DFT results

HfTi$_2$InC in P4/mmm | r2SCAN | bare Drude plasma energy 2.73 eV | lowest bare plasma energy over all polarisations 2.66 eV | lowest plasmon energy ħω_pl 16.29 eV | absorptance averaged over the solar spectrum in the opaque limit 52 % | visible light transmittance of a 10 nm film 20 % | width of the hyperbolic region 0.00 eV
Y$_6$Mg$_{23}$Rh in Fm$\bar{3}$m | r2SCAN | bare Drude plasma energy 2.29 eV | lowest plasmon energy ħω_pl 11.33 eV | −Re(ε)/Im(ε) at a wavelength of 633 nm 0.68 | absorptance averaged over the solar spectrum in the opaque limit 28 % | visible light transmittance of a 10 nm film 24 % | avg. Im ε$_{inter}$ for λ from 800 to 2500 nm 60
Y$_3$Rh$_2$In$_3$ in P$\bar{6}$2m | r2SCAN | bare Drude plasma energy 3.93 eV | lowest bare plasma energy over all polarisations 3.31 eV | lowest plasmon energy ħω_pl 12.91 eV | −Re(ε)/Im(ε) at a wavelength of 633 nm 0.44 | absorptance averaged over the solar spectrum in the opaque limit 37 % | visible light transmittance of a 10 nm film 32 %
MgCu$_2$Au$_6$ in C2/m | r2SCAN | bare Drude plasma energy 7.11 eV | lowest bare plasma energy over all polarisations 6.34 eV | −Re(ε)/Im(ε) at a wavelength of 633 nm 2.3 | absorptance averaged over the solar spectrum in the opaque limit 22 % | visible light transmittance of a 10 nm film 46 % | width of the hyperbolic region 0.00 eV